[r²SCAN+U] triclinic BaFe2(PO4)2 [P1, #1], (001)-oriented surface, Fe-terminated, with 3 O beneath, from the bulk band edges: electron affinity = 2.38 eV
[r²SCAN+rVV10] Ga2AlAsTe3 [Cm], (001) surface, ending in half a plane of Ga over Te, from the bulk band edges: electron affinity = 4.62 eV
[r2SCAN meta-GGA] orthorhombic BaCu2Ge2O7 [Pnma, #62], (011)-oriented surface, terminated by half a layer of O, with half a layer of O and Ge beneath, from the bulk band edges: electron affinity = 4.68 eV
[r2SCAN meta-GGA] monoclinic NbO2 [P21/c, #14], (010)-oriented surface, O-terminated, with O and Nb beneath, from the bulk band edges: electron affinity = 4.67 eV
[r2SCAN meta-GGA] rhombohedral Li8TaNb7O24 [R3, #146], (10-10)-oriented surface, terminated by 4 O, with Li4TaNb3O4 beneath, from the bulk band edges: electron affinity = 4.31 eV
[HSE06 hybrid DFT] Bi2SnTe4 [R-3m], (10-17) surface, ending in half a plane of Bi2SnTe2 over Te, from the bulk band edges: electron affinity = 4.03 eV
[HSE06 hybrid DFT] cubic ordered Mg0.125Cd0.875Te [F-43m, #216], (110)-oriented surface, terminated by half a layer of Cd4Te4, with MgCd3Te4 beneath, from the bulk band edges: electron affinity = 4.21 eV
[r2SCAN meta-GGA] cubic CuFeCr4S8 [F-43m, #216], (331)-oriented surface, terminated by Cr (out of 3 Cr), with half a layer of S, Cu, half a layer of S and 2 S beneath, from the bulk band edges: electron affinity = 4.33 eV